Simulation summary

Q: What does r²SCAN, quasi-harmonic to first order give for Ga2BeO4 (Pnma)?
A: The direction-averaged linear expansion coefficient αL(300 K) computed with the r2SCAN functional is 6.7 ×10⁻⁶ K⁻¹, the linear thermal expansivity α averaged from 300 K to 1000 K using the r2SCAN meta-GGA is 8.6 ×10⁻⁶ K⁻¹, the thermodynamic Gruneisen parameter γth at T = 300 K from the r2SCAN meta-GGA is 1.39 and the r2SCAN thermal pressure coefficient at 300 K is 4.30 MPa/K.

Q: What does r2SCAN give for W6O15N (P2/m)?
A: The transparency bandwidth above the lowest plasmon energy is 1.04 eV, the spectral bandwidth of optical hyperbolicity is 0.43 eV, the chroma C* is 35, the perceptual lightness L* is 51, the CIE a* is 28 and the b* color value (+ yellow, − blue) is 20.

Q: What does r²SCAN+rVV10 give for AgNb3 (Pm-3n) (remark: the magnetic order is undecided)?
A: The largest site-resolved magnetic moment is 0.14 μ_B, the Js is 0.11 T, the magnitude of the spin polarisation of the Fermi-level density of states is 9 % and the energetic preference for ferromagnetism over the lowest-lying alternative ordering is 3 meV per magnetic atom.

Task: estimate the r2SCAN result for ordered Co2Sn3Te1.5S1.5 (R3).
Answer: shear elastic modulus 57 GPa and elastic modulus (E) 140 GPa

Q: What does r2SCAN give for Ag3NdAs (P4/nmm) (remark: 4f levels left out)?
A: The theoretical energy band gap is 0.00 eV.

Q: What does r²SCAN, of the electrons alone, at long wavelengths give for Mo3Hf4K2Si3O24 (C2)?
A: The birefringence Δn is 0.016 and the n is 1.760.

Q: What does HSE06 give for Mg2TlSbO6 (R3)?
A: The theoretical energy band gap is 2.77 eV.

Task: estimate the Boltzmann transport with scattering in proportion to the density of states (r²SCAN's bands fitted to HSE06's, with spin-orbit coupling) result for Ag2PdO3 (R32) (temperature: 900, bands: hse06).
Answer: thermoelectric power of the undoped compound at 900 K, with relaxation time inversely proportional to the density of states -501 μV/K

Q: What does r²SCAN with the gap of HSE06, with independent particles give for NbLiO2 (P6_3/mmc) (gap: HSE06, wavelength: 288, period: 79, width: 24, height: 118)?
A: The Re(ñ) of the film at 288 nm is 3.15 and the Im(ñ) of the film at 288 nm is 1.68.

Q: What does r²SCAN+U give for rhombohedral perovskite CuLaO3?
A: The energy of the lowest non-altermagnetic order relative to the lowest altermagnetic order is 130.1 meV per magnetic atom, the average altermagnetic (AM) splitting of opposite-spin bands is 0.031 eV and the maximal altermagnetic spin-splitting energy is 0.17 eV.

Task: estimate the r2SCAN result for ZrWGe (P4/nmm).
Answer: net magnetization 0.00 μB/atom

Q: What does r2SCAN give for the Mn2ReB (010) surface (Cmcm)?
A: The surface energy per unit area is 2.52 J/m^2.

Q: What does r2SCAN give for CoBe3Se4 (P-43m)?
A: The largest site-resolved magnetic moment is 2.33 μ_B, the Js is 0.00 T and the energetic preference for ferromagnetism over the lowest-lying alternative ordering is -32 meV per magnetic atom.

Task: estimate the r²SCAN+rVV10, from the Fermi surface result for Sn2ThN (Cmcm).
Answer: direction-averaged plasma frequency 4.69 eV

In the lab, TiBa2O4 (P21/c) shows a density of 5.3 g/cm³ (pycnometric).
Task: estimate the PBEsol result for TiBa2O4 (Fmm2).
Answer: crystal density 6.13 g cm⁻³ and energy relative to competing phases -12 meV atom⁻¹

Q: What does r2SCAN give for Ca2Ge3O8 (R-3m)?
A: The compression modulus is 149 GPa.

Q: What does r2SCAN give for chalcopyrite MgSiAs2?
A: The shear elastic modulus is 32 GPa and the elastic modulus (E) is 83 GPa.

Task: estimate the r²SCAN+U result for FeGaBP3O12 (P63).
Answer: E_form -2.39 eV/atom

Task: estimate the r²SCAN+rVV10 result for ThBa2Te4 (Pbam) (temperature: 300).
Answer: lattice thermal conductivity κL in the c direction at 300 K from the phonon BTE with the r2SCAN functional 2.41 W m-1 K-1

Task: estimate the r²SCAN+U result for Nb2TaCoO5 (Amm2) (remark: the magnetic order is undecided).
Answer: largest site-resolved magnetic moment 2.41 μ_B, Js 0.25 T, magnitude of the spin polarisation of the Fermi-level density of states 22 % and energetic preference for ferromagnetism over the lowest-lying alternative ordering 4 meV per magnetic atom

Q: What does r²SCAN+rVV10 give for HfBi2O4Se (P2_1/c)?
A: The energy separation to the next conduction band at the CBM is 0.34 eV, the minimum VB1–VB2 splitting over states near the VBM is 0.00 eV, the hole effective mass in the lightest direction is 0.41 m_0, the largest principal effective mass of holes is 43.61 m_0, the energy separation between the VBM and the opposite-spin valence band edge is 0.00 eV and the energy separation between the highest and second-highest valence bands at the VBM k-point is 0.00 eV.

Task: estimate the r2SCAN result for Ga7Co4Cr2 (R-3m).
Answer: volume per atom 13.1 Å³ per atom

Q: What does r2SCAN give for ZnCuSe2 (P3m1)?
A: The shear elastic modulus is 19 GPa and the elastic modulus (E) is 52 GPa.

Q: What does r2SCAN give for the In3AuPt2Ti3Li2 (116) surface (I-4m2)?
A: The surface energy per unit area is 1.66 J/m^2.

Task: estimate the r²SCAN+rVV10 result for Th2Te3 (Pnma).
Answer: volume per atom 31.8 Å³ per atom

Task: estimate the r2SCAN result for the BiNa3Sb2Se6 (-111) surface (P-1).
Answer: surface energy per unit area 0.28 J/m^2

Q: What does r²SCAN+rVV10 give for chalcopyrite InLiTe2 (I-42d)?
A: The wavenumber of the lowest optical phonon at the Γ point is 43 1/cm and the highest Γ-point phonon frequency including LO–TO splitting is 334 1/cm.

Task: estimate the r2SCAN result for AlCoFe4Si4 (R3m).
Answer: shear elastic modulus 135 GPa and elastic modulus (E) 342 GPa

Task: estimate the strained cells' stresses (r²SCAN) result for Nb2MgCu4Te8 (I-42m).
Answer: longitudinal (P-wave) modulus fed into AMSET 37 GPa

Q: What does r2SCAN give for InCdMg5NaO8 (P-1)?
A: The net magnetization is 0.00 μB/atom.

Q: What does r²SCAN+D4 give for Ag2Li4Te3 (P-3m1)?
A: The shear elastic modulus is 14 GPa and the elastic modulus (E) is 38 GPa.

Task: estimate the r²SCAN+rVV10 result for Rb11Ag3O5 (R3m).
Answer: E_form -0.82 eV/atom